Simulation summary

| Crystal | Symmetry | Functional | Remark | Result |
|---|---|---|---|---|
| Ba4UPu3O12 | C2/m | DFT-r2SCAN | - | atomic volume 17.1 A^3/atom |
| YAgW2O8 | C2/m | DFT-r2SCAN | - | elastic constant C46 6.5 GPa |
| HfFe3Ge2 | P63/mmc | DFT-r2SCAN | - | atomic volume 14.3 A^3/atom |
| Ho4Sb3 | I-43d | r2SCAN+rVV10 | - | ε2^inter(0.5 eV) 87; ε2^inter(0.75 eV) 15; ε2^inter(1 eV) 11; ε2^inter(1.25 eV) 18; ε2^inter(1.5 eV) 15; ε2^inter(2 eV) 11 |
| LaPt4In4 | P6_3/mmc | DFT-r2SCAN | - | plasma frequency 4.88 eV; root mean square (RMS) electron velocity on the Fermi surface 7.49 ×10⁵ m/s; resistivity–mean free path product (ρλ) 16.0 ×10⁻¹⁶ Ω m²; plasma frequency along the direction where it is lowest 3.14 eV; maximum plasma energy ħω_p 5.55 eV; product of resistivity and electron mean free path along the most favourable axis 12.5 ×10⁻¹⁶ Ω m² |
| K2Nd2PaSe6 | C2/m | DFT-HSE06 | 4f levels left out | calculated minimum vertical gap between the valence and conduction bands 2.01 eV |
| LiYbP4O12 | C2/c | DFT-r2SCAN | - | energy distance to the opposite-spin VBM 0.20 eV |
| Fr2Pu2O7 | C2/m | r2SCAN shifted to the HSE06 gap | - | long-wavelength refractive index 2.07; electronic contribution to the dielectric constant 4.26; refractive index at a wavelength of 589 nm 2.32; long-wavelength birefringence 0.115; birefringence at a wavelength of 589 nm 0.406; direct optical absorption onset E_onset at 1 μm⁻¹ 2.32 eV |
| TlVCl4 | I4_1/amd | r2SCAN+U+rVV10 | - | normalized first moment of the occupied Cl 3p projected density of states about the VBM -2.90 eV |
| CsUTe2Cl | P21/m | r2SCAN+rVV10 shifted to the HSE06 gap | - | long-wavelength refractive index 2.37; electronic contribution to the dielectric constant 5.62; refractive index at a wavelength of 589 nm 2.40; long-wavelength birefringence 0.468; birefringence at a wavelength of 589 nm 0.610; direct optical absorption onset E_onset at 1 μm⁻¹ 1.72 eV |
| V2SbO6 | P4_2nm | r2SCAN+U | - | conduction-band effective mass 9.40 m₀ |
| Hf2ZnC | R-3m | DFT-r2SCAN | - | ε2^inter(0.5 eV) 13; ε2^inter(0.75 eV) 17; ε2^inter(1 eV) 25; ε2^inter(1.25 eV) 29; ε2^inter(1.5 eV) 33; ε2^inter(2 eV) 11 |
| Pt12Zn3Ga | P4/mmm | DFT-r2SCAN | - | dNN(Pt–Pt) 2.75 Å; dNN(Pt–Zn) 2.75 Å; dNN(Pt–Ga) 2.76 Å |
| Ni4N | Pm-3m | DFT-r2SCAN | - | ΔEf 0.09 eV atom⁻¹ |
| ZrNi5Al4 | P4/mmm | DFT-r2SCAN | - | ρλ along the worst axis 12.5 ×10⁻¹⁶ Ω m²; current spin polarisation P 4 % |
| Y3S4 | Cmmm | DFT-r2SCAN | - | rigidity modulus 44.8 GPa; E 110 GPa; Poisson ratio 0.23; calculated density 3.90 g/cc; incompressibility K 67.4 GPa; universal anisotropy index A^U 0.56 |
| BaMnO(BO3) | Pnma | r2SCAN+U | - | saturation magnetisation μ_0M_s 0.52 T |
| PtCu6Zn | P4/mmm | DFT-r2SCAN | - | lightness (L*) 85; CIELAB a* (+ red, − green) 1; CIELAB b* (+ yellow, − blue) 8; colour coordinate C* (CIELAB) 8 |
| ordered SnSe0.75S0.25 | Pmn2_1 | r2SCAN+rVV10 | - | normalized first moment of the occupied S 3p projected density of states about the VBM -3.57 eV |
| Mg2Pd9Ag | P4/mmm | DFT-r2SCAN | - | free-carrier plasma energy without interband screening 5.06 eV; smallest principal Drude plasma energy ħω_p 5.00 eV; −ε1/ε2 at 633 nm 0.57; solar absorptance at zero transmittance 30 %; fraction of daylight transmitted by a 10-nm-thick film 27 %; spectral width of the indefinite-permittivity range 0.00 eV |
| La2Rh4ZnSn3 | P-4m2 | DFT-r2SCAN | - | mean Bader atomic volume of lanthanum 22.4 Å3; mean Bader atomic volume of rhodium 22.3 Å3; mean Bader atomic volume of zinc 15.2 Å3; mean Bader atomic volume of tin 20.7 Å3 |
| Ca2IrPd3Sn4 | P-4m2 | DFT-r2SCAN | - | principal EFG component Vzz at the Ca site 0.60 ×10²¹ V/m²; quadrupole asymmetry parameter for calcium 0.55; magnitude of the Ca quadrupole coupling constant 0.588 MHz; highest nuclear quadrupole resonance frequency of calcium 0.122 MHz |
| Ni4FeS4 | I-42m | DFT-r2SCAN | - | lightness (L*) 80; CIELAB a* (+ red, − green) -1; CIELAB b* (+ yellow, − blue) 7; colour coordinate C* (CIELAB) 7 |
| AgGaO(SeO4) | C2/c | DFT-r2SCAN | - | 4p orbital population per Se atom (occupied states) 1.4; normalized first moment of the occupied Se 4p projected density of states about the VBM -7.40 eV; 2p orbital population per O atom (occupied states) 4.9; normalized first moment of the occupied O 2p projected density of states about the VBM -4.04 eV |